Calculated properties

formula  symmetry  case  method  result
Ca<sub>2</sub>Rh<sub>2</sub>Sb(100) surface  C2/c  4.8-Å-thick slab  optPBE-vdW  vacuum work function 3.47 eV
Ca<sub>2</sub>Au<sub>3</sub>Ga<sub>4</sub>Al  C222  Sn<sub>Ga</sub> center (site 2 of 3), substituted fraction x = 1/12  GGA-PBEsol  density of states within about 0.4 eV of the Fermi energy 0.391 states/eV per atom